First-principles data

Q: What does PBEsol give for zinc-blende ZnSe in F-43m?
A: The shear modulus (Hill average) is 28.72 GPa, the Young's modulus (Hill average) is 75.24 GPa, the elastic constant C11 is 89.68 GPa, the elastic constant C12 is 54.12 GPa and the elastic constant C44 is 39.61 GPa.
As measured, it has a shear modulus of 29 GPa (polycrystal, 298 K), a Young's modulus of 69.6 GPa, a C11 of 81 GPa (298 K), a C12 of 49.8 GPa (cubic) and a C44 of 44.1 GPa (298 K).

Task: estimate the PET-OMat-S (machine-learned potential) result for Ga2PAs in R-3m (on the lattice of Al2PAs).
Answer: shear modulus (Hill average) 31.25 GPa, Young's modulus (Hill average) 84.96 GPa, elastic constant C11 143.7 GPa, elastic constant C12 70.08 GPa, elastic constant C13 89.71 GPa and elastic constant C33 120.6 GPa

Q: What does PET-OMAD-S (machine-learned potential) give for chalcopyrite LiGaTe$_2$?
A: The volume is 29.3 Å³/atom.

Q: What does r2SCAN give for AlB2-type MoB$_2$ (pressure: 16 GPa) (remark: without LO-TO splitting)?
A: The top optical phonon is 919 cm-1.